With r²SCAN ΔSCF on r²SCAN+rVV10 geometries, we obtain for an O atom (in HO4Ru; bonded to Ru) of reacted RuO4 (turned into HO4Ru (with H from the slab, on Ge)) on Ge(100)-(2×1), with one OH and one H on each dimer, and every OH on the same side of the row (coverage 0.78 per nm²) (remark: not checked against measurements; other products may be lower; less sure, as electrons probably drifted into a level that the hole pulls down) an O 1s BE shift (reference: O attached to Ru in RuO4 vapor) of -4.13 eV and a final-state contribution to the O 1s core-level shift relative to O bonded to Ru in gas-phase RuO4 of -2.27 eV.
Calculations on an O atom (bonded to 1 H at 0.96 Å, 1 Si at 1.71 Å and 1 Al at 1.83 Å; bonded to the added H; 0.4 Å into the amorphous Al2O3 from the interface) at an O vacancy with added 2 H (charge +2; 0.4 Å into the amorphous Al2O3 from the interface) in a stack of non-crystalline Al2O3 layer over a non-crystalline SiO2 underlayer with HSE06 ΔSCF (remark: atoms' shifts narrowly missed their lab check; one small model of the interface; includes a wider rearrangement of the stack) yield an O 1s CLS vs. mean BE inside defect-free a-Al2O3 of 3.34 eV.